crystal, space group, system, functional, remark, result
Cu, Fm-3m, Cd on Cu's site, DFT-r2SCAN, not checked against measurements, solution energy of Cd relative to bulk Cd 0.56 eV
hydroxylated α-Al₂O₃(0001) (15.3 bridging OH/nm²), -, "band of the O-H stretch of weakly hydrogen-bonded OH bonded to two Al (the higher in wavenumber of 2 such; one mode per cell) at the reacting site before the step O-SiMe3* + AlMe3 → O-AlMe2* + SiMe4 (earlier: SiMe3(NMe2) binds at O-H and loses NMe2 as HNMe2), 1.4 nm² per periodic cell", r2SCAN+rVV10, -, "average length of the bonds undergoing the stretching vibration 0.955 Å; interatomic force constant along the bond axis, from the Cartesian Hessian 51.3 eV/Å²; H···C hydrogen-bond length 2.22 Å"
amorphous-Al₂O₃/β-Ga₂O₃(-201) stack, -, O atom (bonded to 2 Al at 1.78 to 1.83 Å and 1 Ga at 2.17 Å; 2.5 Å from the defect's centre; 0.9 Å into the amorphous Al2O3 from the interface) at an O vacancy (charge 0; 1.0 Å into the amorphous Al2O3 from the interface) in a stack, DFT-HSE06, one small model of the interface; the glass has partly ordered, IAO atomic charge of oxygen in the electronic ground state -0.87 e
the reaction Ru(EtCp)2* → Ru(cyclo[C(CHCH3)CHCHCHCH])(EtCp)* + H* on Al-terminated RuAl(100) precovered with 1.9 CH3CH(CH2)CH3 per nm², -, 1.61 nm² cell, RPBE//rev-vdW-DF2, -, "coverage-induced shift of the transition-state energy from its clean-surface value, both relative to the gas phase 0.03 eV"
a-In–Ga–Zn–O with cation ratio In:Ga:Zn = 3:2:1, -, "Zn atom (bonded to 4 O at 1.88 to 2.08 Å), non-defective cell, melt-quench realization 7", LAK on r2SCAN geometries, such values missed their lab check; a learned potential made the glass, zinc-67 quadrupolar coupling C_Q -24.6 MHz
a Si dangling bond (backed by three O) near the interface of SiO2 on Si0.75Ge0.25(001) strained to Si, -, "3.6 Å into the amorphous SiO2 from interface 2, total charge 0, reaction: Si• + H2O → Si-OH + H", DFT-r2SCAN, "one path at one site in one model; the bonds that change differ from those named; the released atom ends up bonded, not free; more than one step, with one saddle converged; not checked against measurements", transition-state energy relative to the isolated neutral dangling bond and gas-phase H₂O 0.08 eV
amorphous indium zinc oxide with an atomic In:Zn ratio of 1:2, -, "O atom (neighbours Zn at 1.91 Å (which has 4 O), Zn at 1.98 Å (5 O), In at 2.07 Å (6 O), Zn at 2.12 Å (5 O)), quenched sample no. 2, free of defects, convolved with a 1 eV broadening function, energies calibrated on the observed peak of ZnO", LAK with a full core hole on r2SCAN geometries, not checked against measurements; a learned potential made the glass, "σ_peak (O K-edge absorption, 1st of 3 peaks) 0.74 Mb; O K-edge XANES peak height (absolute cross section, 2nd of 3 peaks) 0.97 Mb; σ_abs at the 3rd of 3 O K-edge peaks 0.75 Mb"
OH on TiN(111) capped by 1 ML F in the N lattice sites of the next layer, -, "molecular adsorption, coverage 1.08 nm⁻²", vdW-DF2, "an idealized termination; at best metastable, as a reacted form is lower in r2SCAN+rVV10; a bond of the surface opens", shortest bond from adsorbate O to surface Ti 2.15 Å
bixbyite indium oxide, -, "Sn-vacancy pair (Sn_In–V_O), 6-fold O-coordinated In site, mean distance 2.19 Å, total magnetic moment 1 μB for q = +2 and 0 μB for q = +1", DFT-HSE06, "one charge is never the lowest (negative U); the pair isn't bound at some charges; the host also self-traps holes; from an extrapolated curve; such barriers missed their lab check, and real ones can be far lower", Marcus barrier for valence-band hole capture by the +1 charge state 0.61 eV
adsorbate-free Pt(111) surface, -, "ordered monolayer of the phosphonic acid C18H39O3P (R-PO(OH)2 → RPO3H* + ½ H2, R = octadecyl), 5 × 10¹⁴ molecules/cm², 1 per cell", BEEF-vdW on rev-vdW-DF2 geometries, not checked against measurements; includes a rearrangement of the surface, "ΔE_rxn per molecule (vs uncoated surface + gas, negative if favourable) -1.16 eV"
individual Bi atom on the (211) surface of Mo, -, -, transition-state theory on RPBE with r2SCAN+rVV10's prefactor, the same calculation in r2SCAN+rVV10 missed its lab check on barriers, "rate constant k_hop(25 °C) per path, second easiest direction 3e-09 s⁻¹; rate constant k_hop(100 °C) per path, second easiest direction 4.2e-05 s⁻¹; rate constant k_hop(250 °C) per path, second easiest direction 2.3 s⁻¹; rate constant k_hop(400 °C) per path, second easiest direction 950 s⁻¹"
bixbyite yttrium oxide, -, "Fe incorporated on the Y sublattice (Fe_Y), charge -2, spin 3/2, on the Y site with 6 O at a mean 2.28 Å, about C1 symmetry, nucleus: O with 4 Y at 2.23 to 2.30 Å, 3.77 Å from the atom with the most spin", r2SCAN on HSE06 geometries, -, ¹⁷O CQ -0.69 MHz; net unpaired spin inside the atomic Voronoi polyhedron -0.022 electrons